First-principles data

Within DFT-r2SCAN, Fe2AlGeSi (Pmma) is found to have a crystallographic density Dx of 6.29 g cm⁻³, a formation energy ΔEcp relative to the most competing phases of 82 meV atom⁻¹, an atomisation energy per atom of 4.43 eV/atom and a N(EF) of 0.44 per eV per atom.

intermetallic K2Pt3Bi3 (P63/mcm) was studied in DFT-PBEsol, where its crystallographic density Dx equals 7.72 g cm⁻³ and its N(EF) equals 1.26 per eV per atom.